Calculated properties

- NiFe3Si in P2_13: DFT-PBE total magnetic moment per atom 1.4 μB/atom
- PtSnTaS6 in P3m1, under 1 GPa pressure: vdW-DF-cx atomic volume 20 Å^3/atom
- Ti (titanium) in Fm-3m: DFT-PBEsol B0 117 GPa; vs lab value: Ti (P63/mmc): bulk modulus = 107.7 GPa (293 K)
- Al4Ni3Co in Im-3m, biaxial ε∥ = +1%, (001) plane: DFT (r2SCAN) total magnetic moment per atom 0.2 μB/atom
- PbSe (lead selenide), ultrathin sheet, using the SnSe cell parameters: DFT (r2SCAN) CBM depth below vacuum 2.8 eV
- wurtzite aluminum antimonide in P6_3mc: DFT-PBE minimum optical phonon frequency ω_min at the Γ point (imaginary modes negative) 47.21 1/cm
- Nb2LiNaO6 in R3, biaxial ε∥ = -1.6%, (0001) plane: DFT-PBE strain component in the direction normal to (0001) 0.895 %
- Ge2SeTe, ultrathin sheet, biaxial strain ε∥ = +2%: r²SCAN+rVV10 ionization potential 4.6 eV
- MnBr2 in P-3m1: rev-vdW-DF2 (remark: not the ground state; without LO-TO splitting) highest optical phonon frequency at Γ 207 1/cm
- ZrAl2 (zirconium dialuminide) in Fd-3m: PET-OMat-S (machine-learned potential) polycrystalline longitudinal sound velocity 7.010 km/s, polycrystalline shear wave velocity 4.316 km/s, Debye temperature from elastic constants 543.5 K
- Sr3CrN3 in P63/m, +3% uniaxial strain along [1-100]: PET-OMat-S (machine-learned potential) atomic volume 21 Å^3/atom
- TiSiO4 (titanium orthosilicate) in Cmmm, biaxial ε∥ = -0.8%, (001) plane: DFT-PBE minimum optical phonon frequency ω_min at the Γ point (imaginary modes negative) 69.79 1/cm